First-principles data

Crystal	System	Method	Remark	Initial-state In 1s binding-energy shift (relative to its element's mean in the defect-free film) [eV]	Initial-state In 1s binding-energy shift (relative to the same atom without the defect) [eV]
amorphous InGaZnO4	In atom (bonded to 6 O; 3.63 Å from the defect) at an O vacancy holding one H (charge +1; as H on metal; the missing O was bonded to 3 In and 1 Ga; nearest metals In at 1.9 Å, In at 2.1 Å, Ga at 2.4 Å, In at 2.4 Å and Ga at 3.3 Å)	DFT (r2SCAN)	not checked against measurements; a learned potential made the glass; includes a lasting rearrangement of the glass; without the cell's charged background, about 0.2 eV higher per unit of positive charge; with the core hole its sign may differ	0.03	0.21